Ta6GaSb [Pm-3] was studied in BEEF-vdW, where its mean density of states in a window of roughly ±0.4 eV centred on EF equals 0.979 states/eV per atom.
Within PBEsol, a manganese substitutional on magnesium (next to 12 Mg) in Mg14CuBi [P-6m2] (1 of 28 replaced) is found to have a mean density of states in a window of roughly ±0.4 eV centred on EF of 0.449 states/eV per atom, a spin polarisation near the Fermi level of -10.56 %, a total magnetization of the cell of 3.106 μ_B and a maximum local spin moment of 3.681 μ_B.
Within rVV10, a titanium substitutional on vanadium in NiV2Se6 [C2/m] (1 of 6 replaced) is found to have a mean density of states in a window of roughly ±0.4 eV centred on EF of 0.420 states/eV per atom.
Sr3FeCu2O9 [P-3] was studied in r²SCAN+rVV10, where its mean density of states in a window of roughly ±0.4 eV centred on EF equals 0.446 states/eV per atom, its spin polarisation near the Fermi level equals -35.65 % and its maximum local spin moment equals 2.543 μ_B.
A neutral ruthenium vacancy (next to 8 Al, 1 Ni and 5 Ru) in Ru2NiCuAl2 [P4mm] (24-atom supercell) was studied in LDA, where its mean density of states in a window of roughly ±0.4 eV centred on EF equals 0.857 states/eV per atom.
Within r2SCAN, the neutral lithium interstitial in Si7C5 [Pm] (24-atom supercell) is found to have a mean density of states in a window of roughly ±0.4 eV centred on EF of 0.129 states/eV per atom.
HfZr4C4 [I4/m] was studied in MS-PBEl, where its mean density of states in a window of roughly ±0.4 eV centred on EF equals 0.273 states/eV per atom.
V substituting for Al in Al [I4/mmm] (1 in 36) was studied in AM05, where its mean density of states in a window of roughly ±0.4 eV centred on EF equals 0.429 states/eV per atom.
A neutral Fe-on-As antisite in Fe3As [Pm-3n] (32-atom cell) was studied in r²SCAN+rVV10, where its mean density of states in a window of roughly ±0.4 eV centred on EF equals 0.460 states/eV per atom, its spin polarisation near the Fermi level equals -39.32 %, its total magnetization of the cell equals 67.4 μ_B and its maximum local spin moment equals 2.979 μ_B.
A neutral magnesium-on-aluminum antisite defect in Mg3RhAl3Si2 [P31m] (54-atom supercell) was studied in HSE06, where its mean density of states in a window of roughly ±0.4 eV centred on EF equals 0.290 states/eV per atom.
Within r2SCAN, a neutral W vacancy (next to 1 Ga and 9 Si) in W2GaSi3 [P4mm] (24-atom cell) is found to have a mean density of states in a window of roughly ±0.4 eV centred on EF of 0.301 states/eV per atom.
A neutral Ta vacancy in TaMoC2 [P-3m1] (36-atom cell) was studied in r²SCAN+SOC, where its mean density of states in a window of roughly ±0.4 eV centred on EF equals 0.495 states/eV per atom.
Sn2Si4CGe5 [R3] was studied in HSE06, where its mean density of states in a window of roughly ±0.4 eV centred on EF equals 0.041 states/eV per atom.
A neutral palladium-on-silver antisite defect (site 3 of 3) in Pd3Ag5 [Cmmm] (32-atom supercell) was studied in r²SCAN+SOC, where its mean density of states in a window of roughly ±0.4 eV centred on EF equals 0.406 states/eV per atom.
A neutral Co vacancy in Ba2CoAgN [P4/mmm] (30-atom cell) was studied in r²SCAN+rVV10 (remark: doubtful), where its mean density of states in a window of roughly ±0.4 eV centred on EF equals 0.408 states/eV per atom, its spin polarisation near the Fermi level equals -2.72 %, its total magnetization of the cell equals 1.917 μ_B and its maximum local spin moment equals 1.365 μ_B.
Within r²SCAN-L, Ga substituting for Al (site 1 of 6) in TaNb3Al12 [P2/m] (1 in 24) is found to have a mean density of states in a window of roughly ±0.4 eV centred on EF of 0.169 states/eV per atom.
A neutral strontium vacancy in Sr2Pt4Zn3In [P-4m2] (30-atom supercell) was studied in HISS, where its mean density of states in a window of roughly ±0.4 eV centred on EF equals 0.255 states/eV per atom.
Within PBEsol, HfNbCoSi2 [C2/m] is found to have a mean density of states in a window of roughly ±0.4 eV centred on EF of 0.594 states/eV per atom.
Within vdW-DF3-opt1, a neutral Ti-on-Mo antisite in Ti5MoCu2 [I4/mmm] (32-atom cell) is found to have a mean density of states in a window of roughly ±0.4 eV centred on EF of 1.343 states/eV per atom.
YPd4Zn8 [C2/m] was studied in SG4, where its mean density of states in a window of roughly ±0.4 eV centred on EF equals 0.442 states/eV per atom.
A neutral Pd-on-Ni antisite in PdNiGe [P4/nmm] (24-atom cell) was studied in HSE06, where its mean density of states in a window of roughly ±0.4 eV centred on EF equals 0.139 states/eV per atom.
Within r²SCAN+rVV10, Cd substituting for Zn (next to 2 Ni and 7 Zn) in NiZn6 [Cmcm] (1 in 24) is found to have a mean density of states in a window of roughly ±0.4 eV centred on EF of 0.249 states/eV per atom.
A neutral chromium vacancy (14-fold site) in V2Cr3 [I4/mmm] (25-atom supercell) was studied in HSE06, where its mean density of states in a window of roughly ±0.4 eV centred on EF equals 0.610 states/eV per atom.
Within r²SCAN-L, a neutral indium vacancy (site 2 of 3) in PdIn6 [P4/mmm] (28-atom supercell) is found to have a mean density of states in a window of roughly ±0.4 eV centred on EF of 0.473 states/eV per atom.